Calculated properties

r2SCAN+rVV10 predicts that Pna21 CdP2(100) on Pm-3m RbAu(110) has an interfacial work of separation of 0.72 J/m², a d$_{min}$ (film–substrate) of 2.37 Å and an interface dipole potential of 1.32 eV. r2SCAN+rVV10 predicts that orthorhombic Sc$_{2}$Te$_{3}$(001)/orthorhombic SiSe$_{2}$(010) has an interfacial work of separation of 0.21 J/m², a d$_{min}$ (film–substrate) of 2.92 Å and an interface dipole potential of 0.56 eV. r2SCAN+rVV10 with HSE06 band edges predicts that a tetragonal CaMoO$_{4}$(001)/hexagonal CdSe(11$\bar{2}$0) junction has a VBO (CaMoO$_{4}$ − CdSe) of -2.70 eV and a CBO (CaMoO$_{4}$ − CdSe) of 0.66 eV. r2SCAN+rVV10 with HSE06 band edges gives the tetragonal TiGa$_{3}$(001)/orthorhombic Sr$_{3}$Sn$_{2}$O$_{7}$(100) interface (remark: this method failed a lab check: a barrier's change between two metals on one substrate) an electron barrier height of 0.87 eV and a hole barrier height of 3.26 eV. r2SCAN+rVV10 gives Fm-3m AcH2(110) on I4/mcm Cr5B3(101) an interfacial work of separation of 2.63 J/m², a d$_{min}$ (film–substrate) of 1.73 Å and a ΔΦ (AcH$_{2}$ relative to Cr$_{5}$B$_{3}$) of -2.53 eV. r2SCAN with hybrid band edges gives amorphous Hf0.6Mg0.4O1.6 on monolayer WS2 (remark: a learned potential made the glass; this method failed its lab check) a conduction band offset (Hf$_{0.6}$Mg$_{0.4}$O$_{1.6}$ relative to WS$_{2}$) of 2.51 eV and a valence band offset (hole barrier) of 1.638 eV. r2SCAN+rVV10 predicts that Fm-3m HfN(100) on Pnnm PtO2(110) (remark: this method failed a lab check: work of separation) has an interfacial work of separation of 4.88 J/m². r2SCAN+rVV10 predicts that hexagonal Ti(10$\bar{1}$1)/tetragonal AlInP$_{2}$(100) [zincblende (110)] has a d$_{min}$ (film–substrate) of 2.41 Å and an interface dipole potential of -0.92 eV. r2SCAN+rVV10 predicts that a Pt(111)/layered boron nitride-type BN(0001) stack (remark: this method failed its lab check) has an interfacial work of separation of 0.58 J/m², a work of adhesion W$_{ad}$ (at most 2γ_metal) of 0.58 J/m² and a Young's contact angle of 137 °. r2SCAN+rVV10 gives orthorhombic LaRh(010)/tetragonal ZnGeAs$_{2}$(100) (remark: this method failed a lab check: work of separation) an interfacial work of separation of 1.91 J/m². r2SCAN with HSE06 band edges gives a film of Mo$_{3}$Bi on amorphous Al$_{2}$O$_{3}$ (remark: a learned potential made the glass; doubtful) a hole barrier height of 4.17 eV. r2SCAN with HSE06 band edges predicts that Cr$_{3}$Ga in contact with GaN(000$\bar{1}$) (remark: this method failed its lab check) has an electron barrier height of 1.08 eV and a hole barrier height of 2.07 eV. r2SCAN+rVV10 predicts that PbFCl-type LaSF(001)/α-SrBr$_{2}$(001) has an interfacial work of separation of 0.48 J/m², a d$_{min}$ (film–substrate) of 2.79 Å and an interface dipole potential of 0.17 eV. r2SCAN+rVV10 gives antiferroelectric PbZrO$_{3}$(100)/tetragonal Cu$_{2}$S(101) an interfacial work of separation of 0.91 J/m², a d$_{min}$ (film–substrate) of 1.95 Å and an interface dipole potential of -1.40 eV. r2SCAN with HSE06 band edges predicts that HfGe in contact with 4H-SiC(0001) (remark: this method failed its lab check) has an electron barrier height of 1.11 eV and a hole barrier height of 2.02 eV. r2SCAN+rVV10 with HSE06 band edges predicts that an antifluorite Be$_{2}$C(111)/rhombohedral KErS$_{2}$(0001) junction (remark: 4f levels left out) has a VBO (Be$_{2}$C − KErS$_{2}$) of -1.11 eV and a CBO (Be$_{2}$C − KErS$_{2}$) of -2.40 eV. r²SCAN predicts that Hf$_{5}$Si$_{3}$ in contact with Si(111), with interfacial Mo has an interface energy per unit area of 0.66 J/m². r²SCAN predicts that a film of crystalline Ir$_{3}$Hf on amorphous Al$_{2}$O$_{3}$ (remark: a learned potential made the glass) has a work function of the separated electrode of 3.940 eV and a W$_{sep}$ (unrelaxed) of 3.277 J/m². r2SCAN+rVV10 with HSE06 band edges predicts that P3121 GaAsO4(0001) on P-3m1 Pr2O3(0001) (remark: 4f levels left out) has a VBO (GaAsO$_{4}$ − Pr$_{2}$O$_{3}$) of -1.91 eV and a CBO (GaAsO$_{4}$ − Pr$_{2}$O$_{3}$) of -1.80 eV. HSE06 gives a cubic GaSb(100)/B3 AlSb(100) junction, coincidence cell 2 (remark: this method missed its lab check) a CBO (GaSb − AlSb) of -0.43 eV. Experimentally, the interface of GaSb with AlSb has a conduction band offset of 0.51 eV (in size, (100) face, AlSb on GaSb(100), photoemission). r²SCAN gives S in place of Ge or Si at the interface of Ge on Si0.25Ge0.75(001) (1.59×10¹⁴ per cm²) (remark: the alloy is an ordered stand-in) a relative energy (Ge site in the 2nd atomic layer of Si$_{0.25}$Ge$_{0.75}$ vs. main interface site) of 0.00 eV, a total energy with the impurity replacing Ge in the first atomic layer of Si$_{0.25}$Ge$_{0.75}$ minus that with it at the main interface site of 0.10 eV and a ΔE vs. main interface site (Ge site, Ge interior) of 0.18 eV. r2SCAN+rVV10 gives delafossite PtCoO$_{2}$(01$\bar{1}$2)/hexagonal CrSi$_{2}$(10$\bar{1}$0) a d$_{min}$ (film–substrate) of 1.80 Å. r²SCAN gives Re on CdZnTe2(001) an interface energy per unit area of 1.73 J/m². r2SCAN+rVV10 with HSE06 band edges predicts that a HfNBr/MoS$_{2}$ heterobilayer has a CBO (HfNBr − MoS$_{2}$) of 0.149 eV. r2SCAN with HSE06 band edges gives Hf$_{2}$Si in contact with Si(111), with interfacial As (remark: this method failed its lab check) an electron barrier height of 0.39 eV and a hole barrier height of 0.73 eV. a dielectric-dependent hybrid with spin–orbit coupling predicts that the LaSc$_{0.25}$Al$_{0.75}$O$_{3}$–Pb$_{0.5}$Ba$_{0.5}$TiO$_{3}$ heterointerface grown on SrTiO$_{3}$(001) (remark: this method failed a lab check: barrier for electrons) has a CBO (Pb0.5Ba0.5TiO3 − LaSc0.25Al0.75O3) of -2.591 eV. r2SCAN+rVV10 predicts that Fm-3m HfC(100) on Pnma PtSi(101) has an interfacial work of separation of 2.53 J/m², a d$_{min}$ (film–substrate) of 1.90 Å and a ΔΦ (HfC relative to PtSi) of -1.00 eV. r2SCAN+rVV10 with HSE06 band edges gives the cubic YH$_{2}$(110)/cubic RbF(100) interface (remark: this method failed a lab check: a barrier's change between two metals on one substrate) an electron barrier height of 0.26 eV and a hole barrier height of 7.48 eV. HSE06 with spin–orbit coupling gives the ZnSe$_{0.5}$S$_{0.5}$–Ge heterointerface grown on GaAs$_{0.8125}$P$_{0.1875}$(110) a VBO (ZnSe0.5S0.5 − Ge) of -1.800 eV, a calculated E$_{g}$(ZnSe0.5S0.5) of 2.553 eV and a calculated E$_{g}$(Ge) of 0.664 eV. r2SCAN+rVV10 gives Fm-3m Pd(111) on R-3c IrF3(01-12) a d$_{min}$ (film–substrate) of 2.28 Å and an interface dipole potential of -2.22 eV. HSE06 gives a tetragonal InGaAs$_{2}$(100) [zincblende (110)]/cubic CdSe(110) junction (remark: not checked against measurements) a VBO (InGaAs$_{2}$ − CdSe) of 0.91 eV and a CBO (InGaAs$_{2}$ − CdSe) of 0.11 eV. r2SCAN+rVV10 predicts that an Ag(111)/Pb-terminated PbTiO$_{3}$(100) stack (remark: this method failed a lab check: a work of adhesion's change between two substrates) has an interfacial work of separation of 0.66 J/m², a work of adhesion W$_{ad}$ (at most 2γ_metal) of 0.66 J/m² and a Young's contact angle of 118 °.